Computed values

r2SCAN, with independent particles gives LuYSbS (R3m) an extinction coefficient κ of the film at a wavelength of 193 nm of 1.86 and a film refractive index at 193 nm of 1.84.